{"compound": "InAl2As2Sb", "space_group": "Imm2", "system": "(100) surface, 6.3 Å film", "method": "HSE06@PBE", "conduction band minimum below the vacuum level [eV]": 4.61}
{"compound": "romarchite (SnO)", "system": "2D slab, 3L", "method": "PBEsol+D3(BJ)", "conduction band minimum below the vacuum level [eV]": 3.89, "measured": "SnO (P4/nmm): electron affinity = 3.8 eV (printed film about 4 nm thick, UPS)"}